Hf2Ni2Zn3 (C2/m), (001) surface, 11.6 Å film / vdW-DF-C09 (remark: doubtful: it includes the strain energy of another functional's geometry) / surface energy γ: 2.27 J/m²
ordered Mg0.5Zn0.5O(1 0 0) (Pmma, no. 51), thickness t = 10.6 Å / HSE12 (remark: doubtful: it includes the strain energy of another functional's geometry) / surface energy γ: 0.87 J/m²